DFT results

Within r²SCAN, Mg_Si at the perfect screw dislocation in SiC in No. 216 (Burgers vector 1/2⟨110⟩, line along ⟨110⟩, core structure: glide set, reconstructed with a double period, one defect per 12.3 Å of line) (remark: not checked against measurements) is found to have a transition level above the bulk valence band (0/-1, at the core) of 0.90 eV, a transition level above the bulk valence band (-1/-2, at the core) of 1.58 eV, a transition level above the bulk valence band (+1/0, in the bulk) of 0.21 eV, a transition level above the bulk valence band (0/-1, in the bulk) of 0.53 eV and a transition level above the bulk valence band (-1/-2, in the bulk) of 1.00 eV. Within r²SCAN, Ti substituting for Ga at the As core of a 90° Shockley partial in GaAs in No. 216 (Burgers vector 1/6⟨112⟩, line along ⟨110⟩, glide plane (111), core structure: glide set, with the double-period reconstruction, one defect per 16.0 Å of line) (remark: not checked against measurements) is found to have a transition level above the bulk valence band (+1/0, in the bulk) of 0.37 eV.